Simulation summary

V-Ni-Cu compound VNi5Cu2 in I4/mmm, +1.2% (001) biaxial strain
functional: LDA
theoretical electronic band gap: 0.00 eV